Computed values

[r2SCAN ΔSCF on HSE06 geometries] Al2SiO5 on (0001) GaN, Si atom (bonded to 3 O at 1.58 to 1.62 Å and 1 N at 1.76 Å; 0.7 Å into the amorphous Al2SiO5 from the interface at the N face (000-1) of GaN) in a stack (remark: atoms' shifts narrowly missed their lab check; one small model of the interface; the frozen core made Si's shifts 12% too large in test molecules): Si 2p core-level shift with respect to the mean binding energy in the a-Al2SiO5 interior = -0.48 eV
[RPA@PBEsol//r2SCAN+rVV10] SiMe3Cl adsorbed on TiN(111), with a full layer of O in the places of the next N, and H on one O in three, not dissociated, surface concentration 1.08E14 cm-2 (remark: not checked against measurements; an idealized termination): adsorption energy, defined as E(adsorbate/surface) − E(surface) − E(free adsorbate) = -0.50 eV
[rev-vdW-DF2//r2SCAN+rVV10] NiF2(110), reaction Ni(CH3)* + F* → Ni vacancy + NiF(CH3)(g) at a top Ni atom (originally bonded to 5 F), simulation cell with a 1.20 nm² cross-section parallel to the surface (remark: not checked against measurements): etch product desorption energy = 3.54 eV
[CCSD(T)//ωB97X-D3(BJ)] ZrCl2Br2 → ZrClBr2 + Cl (gas phase) (remark: not checked against measurements): bond strength (BDE, 0 K) = 4.87 eV
[DFT-r2SCAN] NiSi (space group Pnma, No. 62), MnP-type cell with c > a > b, balanced biaxial tensile strain in (010), normal direction unconstrained (remark: not checked against measurements; the functionals may not fail in the same way; not well converged with the k-mesh, so an early peak may not be real): theoretical biaxial strength at the first true-stress peak = 3.09 GPa, biaxial engineering strain at peak stress = 2.5 %, ideal strength normalized by the biaxial modulus = 0.021
[DD-PBE0 on HSE06 geometries] monoclinic ZrO2, Cu_Zr, charge 0, spin 1/2, about C1 symmetry, nucleus: Zr with 7 O at 2.08 to 2.18 Å, 2.08 Å from the atom with the most spin (remark: not checked against measurements): C_Q(⁹¹Zr) = -40.5 MHz
[non-spin-polarized r2SCAN+rVV10//rev-vdW-DF2] reaction AlH(CH3)2Cl* + Rh(CO)2* → Al(CH3)2Cl* + RhH(CO)2* on RhAl(110) (remark: the same calculation in rev-vdW-DF2 missed its lab check; these minima needn't be the lowest): forward E_b with the local minimum just ahead of the TS on the path as initial state = 0.599 eV, transition-state energy relative to the local minimum just after it on the reaction path = 0.591 eV
[PBEsol on r2SCAN geometries] additional rhodium atom in the amorphous Ir45Ta55 matrix, geometry-optimized from the largest cavities, site average (remark: the same calculation in r2SCAN missed its lab check; a learned potential made the glass; single hops understate the barrier to diffusion): single-hop diffusion barrier, easiest hop = 1.47 eV
[r2SCAN on r2SCAN+rVV10 geometries] bare Ru(0001) slab, O atom (in CO; bonded to C; one of 2 alike) of the adsorbed product of the step Co(C5H5)(CO)* → Co(C5H5)* + CO* (earlier: CoCp(CO)2 dissociates at its bond to CO), coverage = 0.99/nm2 (remark: not fully relaxed in its magnetic state; may be in another magnetic state; the product may have lower forms): Bader charge on O in the ground state = -1.15 e, O Bader charge (core-hole state, incl. hole charge) = -0.73 e, increase in the adsorbate's Bader electron population with the core hole (an overestimate of the charge transfer) = 0.99
[HISS] oxygen vacancy (V_O) in amorphous indium gallium zinc oxide with In:Ga:Zn = 1:3:2, mean over sites, E_F = E_c, versus ½O2 (remark: a learned potential made the glass; not checked against measurements): charged-state formation energy (q = +2) = 5.35 eV, charged-state formation energy (q = 0) = 4.07 eV
[DFT-r2SCAN] amorphous In-Ga-Zn-O (In:Ga:Zn = 1:2:1), Zn atom (bonded to 4 O; 3.37 Å from the defect) at an O vacancy holding one H (charge +1; as H on metal; the missing O was bonded to 3 Ga; nearest metals Ga at 1.7 Å, Ga at 2.7 Å, Zn at 3.2 Å, Ga at 3.3 Å and Zn at 3.5 Å) (remark: such values missed their lab check; a learned potential made the glass): QCC C_Q for Zn-67 = -26.5 MHz, quadrupolar asymmetry = 0.14
[DFT-HSE06] ZnGaInO4 (space group P2/m, No. 10), V_O–Mg_Zn center, cation-ordered model, O sublattice site surrounded by 3 In + 1 Zn at 2.12 Å on average, spin moment 1 μB at charge +1 and 0 μB at charge 0, higher-energy local minimum at charge 0 (remark: one charge is never the lowest (negative U); the pair isn't bound at some charges; such barriers missed their lab check, and real ones can be far lower): classical electron trapping barrier from configuration-coordinate potential energy curves, defect charge +1 before capture = 0.04 eV, nonradiative electron capture barrier in the Marcus approximation, charge state +1 before capture = 0.05 eV, classical activation energy for hole capture at charge 0, from the CC diagram = 0.69 eV, Marcus hole-capture barrier, q = 0 = 0.81 eV
[r2SCAN+rVV10//rev-vdW-DF2] reaction Mo((CH3)3CN)2(CH3NCH2)(N(CH3)2)* → Mo((CH3)3CN)2(N(CH3)2)* + CH3NCH2* on Mo(110) (remark: the same calculation in rev-vdW-DF2 missed its lab check; the barrier may be too low, as DFT didn't follow the whole path): transition-state energy relative to the adsorbed reactant = 0.47 eV
[DFT-r2SCAN] amorphous In-Ga-Zn-O (In:Ga:Zn = 1:3:6), Zn atom (bonded to 4 O; to 5 O without the defect; 2.51 Å from the defect) at an O vacancy holding one H (charge +1; as H on metal; the missing O was bonded to 2 Ga and 2 Zn; nearest metals Ga at 1.8 Å, Ga at 2.3 Å, Zn at 2.3 Å, Zn at 2.5 Å and Zn at 3.2 Å) (remark: not checked against measurements; a learned potential made the glass; without the cell's charged background, about 0.2 eV higher per unit of positive charge; with the core hole its sign may differ): initial-state Zn 1s core-level binding energy shift relative to the Zn average in the defect-free film = 0.26 eV, Zn 1s binding energy shift in the initial-state approximation, relative to the same atom without the defect = 0.44 eV
[r2SCAN on r2SCAN+rVV10 geometries] hydroxylated α-cristobalite SiO2(101) (single silanols, 4.9 OH/nm²), reacted SiF2 (turned into F2HOSi (with OH from the slab, on Si)), coverage = 0.61/nm2 (remark: other products may be lower): adsorbate-induced vacuum level shift relative to the adsorbate-free surface = 0.13 eV
[r2SCAN+rVV10] MeCHO adsorbed on bare Cu2O(111), coverage 0.81 per nm², intact (remark: distant slab atoms move, so it may depend on the cell's size; the surface is metastable, as it has a lower form): shortest bond from adsorbate O to surface Cu = 1.87 Å, largest adsorption-induced change in C-O bond length = 0.030 Å, largest change in C–C bond distance upon adsorption = -0.020 Å, largest adsorption-induced change in C-H bond length = -0.011 Å
[r2SCAN + a Boltzmann size-effect model] B1 HfN, no grain boundaries, completely diffuse surface scattering, orientation average (remark: not checked against measurements; its bulk resistivity comes from a calculation that missed its lab check): resistivity of a 5 nm wide square wire at 295 K = 28.0 μΩ-cm, resistivity of a 10 nm wide square wire at 295 K = 21.3 μΩ-cm, resistivity of a 20 nm wide square wire at 295 K = 18.1 μΩ-cm, resistivity of a 50 nm wide square wire at 295 K = 16.4 μΩ-cm
[DFT-r2SCAN] c-In2O3, H_i–C_O center, ground-state structure at each charge state q (remark: not checked against measurements): relaxation volume of the defect with charge -1, electron chemical potential at the VBM = 7.6 Å3, relaxation volume of the defect with charge -1, electron chemical potential at the CBM = 2.2 Å3, lower bound over defect orientations of the formation energy change per unit tensile biaxial strain in the (001) plane, charge -1, Fermi level at VBM = -97 meV/%, (dE_f/dε_∥)_max over orientations, (001) biaxial strain, tension positive, q = -1, E_F = E_VBM = -65 meV/%, minimum ∂E_form/∂ε over orientations, uniaxial tension along [110] with lateral relaxation, charge state -1, Fermi level at E_v = -37 meV/%, max ∂E_form/∂ε for [110] uniaxial stress, tension positive, maximum taken over orientations, charge state q = -1, ε_F = VBM = -19 meV/%
[DFT-HSE06] ferroelectric orthorhombic HfO2, Ru_i: d_min(Ru–O), q = +5 = 1.89 Å, d_min(Ru–O), q = +4 = 1.90 Å, d_min(Ru–O), q = +3 = 1.94 Å, d_min(Ru–O), q = +2 = 2.01 Å, d_min(Ru–O), q = +1 = 2.01 Å, d_min(Ru–O), q = 0 = 2.02 Å
[transition-state theory on HSE06-D3(BJ)//r2SCAN+rVV10] Si(100)-(2×1):H with one H on each dimer atom, etch step (*Si)2Si(OH)2 + H2O(g) + H2O(g) → (*Si)Si(OH)3 + *SiH + H2O(g) (H2O breaking the Si-Si back bond, with a second H2O as the proton's relay; once the site has reacted with 1 H2O), simulation cell with a 1.18 nm² cross-section parallel to the surface (remark: r2SCAN+rVV10 missed its lab check on barriers): log10 of the unimolecular rate constant in s⁻¹ at 25 °C, adsorbed state to transition state = -12.9, log10 of the unimolecular rate constant in s⁻¹ at 250 °C, adsorbed state to transition state = -2.6, log10 of the unimolecular rate constant in s⁻¹ at 600 °C, adsorbed state to transition state = 2.8
[PBEsol + Boltzmann transport] Al-terminated C2/m CuAl(001) with one adsorbed C atom per cell, cut with its top layer 0.22 Å above the next (Al) layer, termination variant 1, 146 Å² surface cell, cell with β = 125° (remark: the same calculation in r2SCAN missed its lab check on pure metals; the bare face reconstructs in this cell): degree of diffuse electron scattering, 1 - p (0 when purely specular) = 0.713, excess resistivity × film thickness per surface, thick-film limit, mean over current directions = 16.55 μΩ cm nm, surface-scattering contribution to the resistivity–thickness product per surface, thick-film limit, current along [010] = 12.52 μΩ cm nm, surface-scattering contribution to the resistivity–thickness product per surface, thick-film limit, current along [100] = 20.55 μΩ cm nm, per-defect diffuse scattering cross section = 22.7 Å², added resistivity × thickness versus the clean surface, scaled to one defect per nm² = 5.26 μΩ cm nm
[HSE06 (relaxed in HSE06)] H_i defect in amorphous Ga-Zn oxide, cation ratio Ga:Zn = 2:1, sample #2 (168 atoms), Fermi level at the CBM, relative to ½H2 (remark: a learned potential made the glass; not checked against measurements; includes a lasting rearrangement of the glass): energy of formation at the most favourable site as a hydroxyl group with two neighbouring trapped electrons (charge -1) = -0.64 eV
[PBEsol (partly with r2SCAN force constants) + T-matrix and Boltzmann transport] wurtzite AlN (space group P63mc), Cr on Al's site, charge +1, 2 unpaired electrons, no free-carrier scattering, 1e20 defects/cm³ (remark: the same calculation in r2SCAN missed its lab check on dopants that give free carriers; the defect's scattering is probably a little low; leaves out scattering by the defect's spin or reorientation): average inverse relaxation time for phonon-defect scattering at 2 THz = 0.28 ns⁻¹, average inverse relaxation time for phonon-defect scattering at 3 THz = 1.8 ns⁻¹, average inverse relaxation time for phonon-defect scattering at 4 THz = 9.3 ns⁻¹, average inverse relaxation time for phonon-defect scattering at 6 THz = 110 ns⁻¹, average inverse relaxation time for phonon-defect scattering at 8 THz = 66 ns⁻¹, average inverse relaxation time for phonon-defect scattering at 12 THz = 59 ns⁻¹
[rev-vdW-DF2] Pt in place of one Ti atom 4.2 Å below the Si-terminated C49-TiSi2(021) surface, axes a < c < b (remark: this method missed its lab check on pure metals; the real surface would probably be partly covered by its own adatoms): Pt_Ti defect formation energy with chemical potentials from solid Pt and solid Ti = 2.55 eV, segregation energy relative to the equivalent site 4.5 Å below the surface (negative if this site is favored) = 0.14 eV